## AlB6N4Sb3 [Cm]
LAK results
remark: doubtful: it includes the strain energy of another functional's geometry
E_f: -0.23 eV atom⁻¹

## Au4Cu2Pd3Sb3 [P3m1]
MACE-MPA-0 (machine-learned potential) results
E_f: 0.06 eV atom⁻¹

## WSTe [P-6m2]
PET-OMat-S (machine-learned potential) results
remark: doubtful: it includes the strain energy of another functional's geometry
E_f: -0.35 eV atom⁻¹

## Sc6GaN7 [R-3m]
PET-OMAD-S (machine-learned potential) results
E_f: -1.82 eV atom⁻¹

## TiSSe [P-3m1]
SCAN results
remark: doubtful: it includes the strain energy of another functional's geometry
E_f: -1.36 eV atom⁻¹

## Ga7P6As [R3m]
MS2 results
remark: doubtful: it includes the strain energy of another functional's geometry
E_f: -0.41 eV atom⁻¹

## Na2PbClF6 [Fm-3m]
PET-MAD-S 1.6 (machine-learned potential) results
E_f: -1.84 eV atom⁻¹

## NbNiV2Si4 [Pmm2]
PBE results
remark: doubtful: it includes the strain energy of another functional's geometry
E_f: -0.32 eV atom⁻¹

## La2ScAlO6 [P4/mmm]
PBE results
remark: doubtful: it includes the strain energy of another functional's geometry
E_f: -3.28 eV atom⁻¹

## Zr2TiC3 [P-3m1]
PBE results
E_f: -0.86 eV atom⁻¹

## MgGeNAs [P3m1]
r2SCAN results
E_f: -0.44 eV atom⁻¹

## PbAl2SnO6 [P-3m1]
SevenNet-l3i5 (machine-learned potential) results
E_f: -1.94 eV atom⁻¹

## Hf3NbO8 [P4/mmm]
RPBE results
remark: doubtful: it includes the strain energy of another functional's geometry
E_f: -2.91 eV atom⁻¹

## Ge3Sn3N8 [Pm]
PET-OMat-S (machine-learned potential) results
E_f: 0.13 eV atom⁻¹

## TaHfC [P3m1]
PBEsol results
E_f: -0.64 eV atom⁻¹

## Ga4P3N [P-43m]
PBE results
E_f: -0.28 eV atom⁻¹